Simulation summary

In the lab, MnN (θ, tetragonally distorted rocksalt, I4/mmm) shows an ordered moment of 3.3 μB (for Mn, 298 K, neutron powder diffraction). At the r²SCAN level, MnN in F-43m, cubic shows a largest atomic moment of 2.84 μB, a magnetisation of 0.00 T, a size of the spin polarisation at Fermi level of 0.0 % and a lead of parallel spins over the best other order of -151.4 meV per magnetic atom.
At the r2SCAN+U level, Cs2NiSnF6 in Fm-3m, cubic shows a largest atomic moment of 1.75 μB, a magnetisation of 0.00 T and a lead of parallel spins over the best other order of -5 meV per magnetic atom.
According to r2SCAN+U, Mn2F5 in C2/m has a largest atomic moment of 4.09 μB, a magnetisation of 0.00 T and a lead of parallel spins over the best other order of -8 meV per magnetic atom.
According to r2SCAN+U, Na2FeScO4 in P2/m has a largest atomic moment of 4.02 μB, a magnetisation of 0.00 T and a lead of parallel spins over the best other order of -5 meV per magnetic atom.